Simulation summary

GGA-PBEsol predicts that a Mn substitutional on Mg (8-fold site) in Mg₄Sc₅Au (space group No. 123) (1 in every 16 substituted) has a substitutional energy of 0.10 eV.
rev-vdW-DF2 predicts that Cl substituting for Se (8-fold site) in Pd3Se2 (space group Cmcm) (1 in 12) has a substitutional energy of 0.18 eV.
rev-vdW-DF2 gives a substitutional Sc dopant in iridium (space group No. 139) (1 in every 36 substituted) (remark: doubtful: it includes the strain energy of another functional's geometry) a substitutional energy of -2.25 eV.
r²SCAN predicts that a Zr substitutional on Y in YScB₄ (space group No. 191) (1 in every 9 substituted) has a substitutional energy of -1.02 eV.
MACE-MPA-0 (machine-learned potential) gives Ga substituting for Be in NaLiBe2P2 (space group P-3m1) (1 in 8) a substitutional energy of 0.64 eV.
BEEF-vdW predicts that a Si substitutional on As in Sr₅As₃ (space group No. 193) (1 in every 12 substituted) (remark: doubtful: it includes the strain energy of another functional's geometry) has a substitutional energy of 1.94 eV.
DFT-LDA gives a H substitutional on O (6-fold site) in BZO (space group No. 140) (1 in every 24 substituted) (remark: doubtful: it includes the strain energy of another functional's geometry) a substitutional energy of 5.65 eV.
HSE gives a Ge substitutional on Ga in LaRu₂Ga₃ (space group No. 191) (1 in every 18 substituted) a substitutional energy of 0.01 eV.
DFT-LDA predicts that a Sn substitutional on Ga in B2 CoGa (space group No. 221) (1 in every 16 substituted) (remark: doubtful: it includes the strain energy of another functional's geometry) has a substitutional energy of 1.38 eV.
GGA-PBEsol gives a Mg substitutional on In in Th₂Pd₂In (space group No. 127) (1 in every 6 substituted) a substitutional energy of 0.67 eV.
GGA-PBEsol predicts that Be substituting for Mg (4-fold site) in Mg3Nb6O11 (space group P-3m1) (1 in 9) has a substitutional energy of 1.16 eV.
MACE-MPA-0 (machine-learned potential) predicts that a Sb substitutional on Ge (site 1 of 2) in UCo₂Ge₂ (space group No. 65) (1 in every 12 substituted) has a substitutional energy of 0.61 eV.
r²SCAN predicts that an In substitutional on Pb (site 1 of 2) in Pb₃Cd₂S₅ (space group No. 12) (1 in every 9 substituted) has a substitutional energy of 0.54 eV.
PET-MAD-S 1.6 (machine-learned potential) predicts that a K substitutional on Sr in Ba₅Sr₂Ca₅ (space group No. 12) (1 in every 6 substituted) has a substitutional energy of 0.48 eV.
GGA-PBEsol predicts that a Cu substitutional on Pd (site 1 of 5) in MgVPd₁₄ (space group No. 123) (1 in every 28 substituted) has a substitutional energy of 0.06 eV.
optB88-vdW predicts that a Sb substitutional on Ge (site 1 of 3) in La₂Pt₃HfGe₄ (space group No. 21) (1 in every 12 substituted) (remark: doubtful: it includes the strain energy of another functional's geometry) has a substitutional energy of 0.82 eV.
MACE-MPA-0 (machine-learned potential) gives a Rh substitutional on Co in full-Heusler MnCo₂Sn (1 in every 16 substituted) a substitutional energy of -0.43 eV.
HSE gives Al substituting for Si in MoIrSi (space group Pnma) (1 in 8) a substitutional energy of 0.81 eV.
r2SCAN+SOC gives Ag substituting for Pd in ZrPd2Au (space group I4/mmm) (1 in 16) (remark: doubtful: it includes the strain energy of another functional's geometry) a substitutional energy of 1.13 eV.
GGA-PBEsol gives a Bi substitutional on Hf in TlCuHfS₃ (space group No. 63) (1 in every 6 substituted) a substitutional energy of 4.66 eV.
HSE gives a Hf substitutional on Mg in akimotoite (magnesium metasilicate) (1 in every 14 substituted) (remark: doubtful) a substitutional energy of 5.21 eV.
HSE predicts that Pd substituting for Ir in NbIr (space group P4/mmm) (1 in 16) (remark: doubtful: it includes the strain energy of another functional's geometry) has a substitutional energy of 0.36 eV.
AM05 gives a Zn substitutional on Mg in Ca₂MgPt₄Al₃ (space group No. 115) (1 in every 4 substituted) (remark: doubtful: it includes the strain energy of another functional's geometry) a substitutional energy of 0.05 eV.
GGA-PBEsol predicts that a Bi substitutional on Ti in Ti₂GaN (space group No. 194) (1 in every 16 substituted) has a substitutional energy of 5.43 eV.
GGA-PBEsol gives a Sc substitutional on vanadium in indium orthovanadate (space group No. 63) (1 in every 6 substituted) a substitutional energy of 3.64 eV.
rVV10 gives an Al substitutional on Sn in tin monotelluride (space group No. 62) (1 in every 16 substituted) a substitutional energy of 0.61 eV.
GAM predicts that a Co substitutional on Cu in PdCuAl₂ (space group No. 123) (1 in every 8 substituted) (remark: doubtful: it includes the strain energy of another functional's geometry) has a substitutional energy of -0.39 eV.
r²SCAN predicts that a Hg substitutional on Ga (next to 4 Au and 8 Rh) in MnRh₄AuGa₂ (space group No. 123) (1 in every 8 substituted) (remark: doubtful: it includes the strain energy of another functional's geometry) has a substitutional energy of 1.63 eV.
PET-OMat-S (machine-learned potential) gives a Pd substitutional on Mo (6-fold site) in Mo₃B₂ (space group No. 127) (1 in every 18 substituted) a substitutional energy of 1.68 eV.
r²SCAN gives a Si substitutional on P (site 2 of 4) in InAl₇P₄As₄ (space group No. 6) (1 in every 16 substituted) a substitutional energy of 2.80 eV.
optB88-vdW predicts that a Te substitutional on S (site 5 of 5) in Mg₂Pb₅S₅Se₂ (space group No. 8) (1 in every 15 substituted) (remark: doubtful: it includes the strain energy of another functional's geometry) has a substitutional energy of 1.16 eV.
r²SCAN predicts that a Ga substitutional on Ge in hafnium germanate (space group No. 113) (1 in every 4 substituted) has a substitutional energy of 1.10 eV.